When the reaction Ti(CH3CH(CH3)O)N* → TiN* + CH3CH(CH3)O* on N/Ti-terminated TiN(100) is calculated with rev-vdW-DF2, the length of the breaking Ti-O bond in the transition state is 3.53 Å, the ν_imag of the transition state (magnitude, slab frozen) is 38 cm⁻¹, the Q_ads^TS (Bader, net) is -0.75 e and the ΔZPE‡ (forward) is -0.03 eV.